{"compound": "NbMnN (110) surface", "space_group": "I4₁md", "system": "6.0 Å thick", "method": "PBE", "mean nearest-neighbor separation [Å]": 1.932, "vertical distance between the film's topmost and bottommost nuclei [Å]": 4.592, "minimum interatomic distance [Å]": 1.840}
{"compound": "ordered Hf₀.₅Ti₀.₅O₂ (100) surface", "space_group": "C2/m", "system": "12.1 Å thick", "method": "WC", "ionization energy [eV]": 7.40}
{"compound": "ordered ZnS₀.₅Se₀.₅ (112̄0) surface", "space_group": "R3m", "system": "5.8 Å thick", "method": "HSE06@PBE", "ionization energy [eV]": 6.54}
{"compound": "ordered NbS₁.₅Te₀.₅", "space_group": "P3m1", "system": "neutral Te antisite on the S site (site 3 of 3), 24 atoms/cell", "method": "optB88-vdW", "density of states within about 0.4 eV of the Fermi energy [states/eV per atom]": 0.705}
{"compound": "ordered Si₀.₅Sn₀.₅ (112̄0) surface", "space_group": "P6₃mc", "system": "H-terminated 8.5 Å slab", "method": "r2SCAN", "ionization energy [eV]": 4.91}
{"compound": "HfN", "space_group": "P63/mmc", "system": "neutral Hf vacancy, 36-atom cell", "method": "r2SCAN", "remark": "doubtful: the average over energy may be far from the value at the Fermi level itself, and can even change the other way", "density of states within about 0.4 eV of the Fermi energy [states/eV per atom]": 0.229}
{"compound": "SrCa₂Cu₃O₆", "space_group": "P2/m", "method": "PBE+D3", "density of states within about 0.4 eV of the Fermi energy [states/eV per atom]": 0.190}
{"compound": "ordered W₀.₅Mo₀.₅Se₂", "space_group": "Pmmn", "system": "substitutional Bi impurity at the Se site (next to 2 Mo and 1 W), doped with 12.5% bismuth", "method": "r2SCAN+D3(BJ)", "calculated HOMO-LUMO gap [eV]": 0.000}
{"compound": "NbMoS₂Se₂", "space_group": "P6̄m2", "system": "neutral Mo vacancy, 24 atoms/cell", "method": "optB88-vdW", "density of states within about 0.4 eV of the Fermi energy [states/eV per atom]": 0.706}
{"compound": "Al₁₂P₁₀SbAs", "space_group": "Amm2", "method": "LDA", "remark": "doubtful: it includes the strain energy of another functional's geometry", "E_f [eV per atom]": -0.53}
{"compound": "ZrNCl", "space_group": "R-3m", "method": "PBE+D3(BJ)", "E_f [eV per atom]": -1.95}
{"compound": "BiSbSeTe₂", "space_group": "C2/m", "system": "nanosheet, 2-layer slab", "method": "PBE+D3(BJ)", "mean nearest-neighbor separation [Å]": 2.990, "geometric thickness (center to center of the outermost atoms) [Å]": 17.07, "avg. interlayer spacing [Å]": 9.908}